| Compound | Symmetry | Case | Functional | Result |
|---|---|---|---|---|
| Σ3 (111)[1-10] symmetric tilt grain boundary in fluorite NiSi2 | - | pulled along its normal at 0 K with the lateral lattice held, 30-site bicrystal 3.8 Å across at its narrowest with boundaries 16 Å apart, 450 eV cutoff, strain counted from the clean bicrystal's length | r²SCAN | distance between the Si-Si neighbours that the load stretches most (at 0% strain) 2.40 Å; radius of the largest void, to the nearest nucleus (at 0% strain) 2.5 Å |
| CoSi2 | Fm-3m | fluorite-type structure, in tension along [211], other stresses relaxed | r²SCAN | distance between the Si-Si neighbours that the load stretches most (at 0% tensile strain) 2.656 Å; distance between the Si-Si neighbours that the load stretches most (at 1% tensile strain) 2.685 Å; distance between the Si-Si neighbours that the load stretches most (at 2.5% tensile strain) 2.733 Å; distance between the Si-Si neighbours that the load stretches most (at 5% tensile strain) 2.829 Å; distance between the Si-Si neighbours that the load stretches most (at 7.5% tensile strain) 2.944 Å |